| crystal | space group | system | theory | remark | result |
|---|---|---|---|---|---|
| β-Si$_3$N$_4$ | P6$_3$/m | Mn on the Si site ($\mathrm{Mn_{Si}}$), charge +1, spin 1, about Cs symmetry, nucleus: Si with 4 N at 1.72 to 1.75 Å, 2.95 Å from the atom with the most spin, mean of 2 alike | PBEsol on HSE06 geometries | - | net spin on the atom (in its Voronoi cell) 0.010 electrons |
| diamond cubic Si | Fd$\bar{3}$m | Mn–B defect pair ($\mathrm{Mn_{i}}$–$\mathrm{B_{Si}}$), charge +1, spin 5/2, about C3v symmetry, nucleus: Si with 4 Si at 2.35 to 2.47 Å and 1 Mn at 2.48 Å, 2.48 Å from the atom with the most spin, mean of 3 alike | PBEsol on HSE06 geometries | - | net spin on the atom (in its Voronoi cell) 0.112 electrons |
| 4H-SiC | - | interstitial Fe atom ($\mathrm{Fe_{i}}$), 4H polytype, charge +1, spin 3/2, about C3v symmetry, nucleus: Si with 4 C at 1.86 to 1.88 Å, 3.93 Å from the atom with the most spin, mean of 3 alike | r2SCAN on HSE06 geometries | - | net spin on the atom (in its Voronoi cell) 0.017 electrons |
| HfZrO$_4$ | Pc | vacancy–vacancy defect pair ($\mathrm{v_{Zr}}$–$\mathrm{v_{O}}$), polar orthorhombic phase, Hf and Zr in alternate (001) planes, charge -1, spin 1/2, on the O site with 1 Hf and 2 Zr at a mean 2.11 Å, about C1 symmetry, nucleus: Hf with 7 O at 2.04 to 2.26 Å, 2.09 Å from the atom with the most spin | PBEsol on HSE06 geometries | this charge is never the stable one | net spin on the atom (in its Voronoi cell) -0.011 electrons |
| alpha-quartz SiO$_2$ | - | interstitial Fe atom ($\mathrm{Fe_{i}}$), charge +1, spin 3/2, about C2 symmetry, nucleus: Si with 4 O at 1.60 to 1.65 Å, 3.25 Å from the atom with the most spin, mean of 2 alike | DD-PBE0 on HSE06 geometries | - | net spin on the atom (in its Voronoi cell) 0.001 electrons |
| ferroelectric orthorhombic HfO$_2$ | - | C on the O site ($\mathrm{C_{O}}$), charge +1, spin 1/2, on the O site with 4 Hf at a mean 2.18 Å, about C1 symmetry, nucleus: Hf with 7 O at 2.04 to 2.25 Å, 4.52 Å from the atom with the most spin | PBEsol on HSE06 geometries | the electron may be partly the host's own | net spin on the atom (in its Voronoi cell) 0.006 electrons |
| alpha-Al$_2$O$_3$ | R$\bar{3}$c | H–F defect pair ($\mathrm{H_{i}}$–$\mathrm{F_{O}}$), charge +1, spin 1/2, about C1 symmetry, nucleus: F with 4 Al at 1.93 to 2.20 Å and 1 H at 2.01 Å, part of the defect, 2.01 Å from the atom with the most spin | PBEsol on HSE06 geometries | this charge is never the stable one | net spin on the atom (in its Voronoi cell) 0.034 electrons |
| zincblende SiGe | - | H–B defect pair ($\mathrm{H_{i}}$–$\mathrm{B_{Ge}}$), an ordered alloy, charge -1, spin 1/2, about C3v symmetry, nucleus: Si with 1 H at 1.75 Å and 3 Ge at 2.37 Å, with the most spin | DFT-HSE06 | this charge is never the stable one; probably depends on the cell's size | net spin on the atom (in its Voronoi cell) 0.239 electrons; net s spin on the atom (in its PAW sphere) 0.020 electrons; net p spin on the atom (in its PAW sphere) 0.097 electrons |
| wurtzite GaN | P63mc | O on N's site next to interstitial F, charge +1, spin 1/2, about C1 symmetry, nucleus: Ga with 4 N at 1.95 to 1.96 Å, 2.7 Å from the atom with the most spin | DFT-HSE06 | this charge is never the stable one | net spin on the atom (in its Voronoi cell) -0.001 electrons; net s spin on the atom (in its PAW sphere) -0.002 electrons; net p spin on the atom (in its PAW sphere) -0.004 electrons; net d spin on the atom (in its PAW sphere) 0.002 electrons |
| C-type Y$_2$O$_3$ | - | missing Y atom ($\mathrm{v_{Y}}$), charge +1, spin 1, on the Y site with 6 O at a mean 2.28 Å, about C1 symmetry, nucleus: Y with 6 O at 2.23 to 2.32 Å, 2.28 Å from the atom with the most spin | DFT-HSE06 | the state is in doubt | net spin on the atom (in its Voronoi cell) -0.003 electrons; net s spin on the atom (in its PAW sphere) -0.001 electrons; net p spin on the atom (in its PAW sphere) -0.001 electrons; net d spin on the atom (in its PAW sphere) -0.004 electrons; net f spin on the atom (in its PAW sphere) 0.001 electrons |
| zircon-type HfSiO$_4$ | - | H–vacancy defect pair ($\mathrm{H_{i}}$–$\mathrm{v_{O}}$), charge 0, spin 1/2, about Cs symmetry, nucleus: Si with 1 H at 1.47 Å and 3 O at 1.62 Å, 3.18 Å from the atom with the most spin | DD-PBE0 on HSE06 geometries | this charge is never the stable one | net spin on the atom (in its Voronoi cell) 0.059 electrons |
| zincblende GaAs | F$\bar{4}$3m | interstitial N atom ($\mathrm{N_{i}}$), charge 0, spin 1/2, about C2v symmetry, nucleus: Ga with 4 As at 2.41 to 2.44 Å, 2.41 Å from the atom with the most spin, mean of 2 alike | DD-PBE0 on HSE06 geometries | - | net spin on the atom (in its Voronoi cell) 0.005 electrons |